We ran DFT (r2SCAN) on CaLa2Ni (Cmcm) and found that its volume-specific absorption cross-section σ_abs/V of a small sphere in H₂O (400–700 nm) is 20 μm²/μm³ and its volume-specific absorption cross-section σ_abs/V of a small sphere in H₂O (700–1350 nm) is 5.6 μm²/μm³. When Sr6Ag5 (Immm) is calculated with DFT (r2SCAN) (remark: metallic, and in good metals electrons carry most of the heat), the B/G ratio is 2.35, the longitudinal sound velocity v_L is 2.89 km s⁻¹, the shear sound velocity is 1.51 km s⁻¹, the mean sound velocity v_m is 1.68 km s⁻¹, the Θ_D is 157 K and the minimum lattice thermal conductivity κ_min is 0.32 W m-1 K-1.